Computed values

At the DFT (r2SCAN) level, Sr2W3O8 (space group No. 12) (-2.4% biaxial strain in the (010) plane) shows a mean atomic volume of 13.0 Å^3/atom.